Computed values

formula & case & theory & remark & per-solute average segregation energy vs. the ground-state site in bulk Ru, negative if bound [eV] \\
\hline
Cl at the asymmetric 70° grain boundary (10 -6 -4 1)/(8 -6 -2 -9) in hcp Ru & lowest arrangement found, 3.97 solute atoms per nm² & DFT-PBEsol & not checked against measurements; the solute changed the boundary's structure & -3.47 \\